With r²SCAN, we obtain for Si (Fd-3m) (in shear on (110) along [001], other stresses relaxed) a minimum Si–Si distance at maximum stress among atoms that are neighbors in the unstrained crystal of 2.3 angstrom and a largest separation of initially neighboring silicon atoms at the highest stress reached of 2.58 angstrom.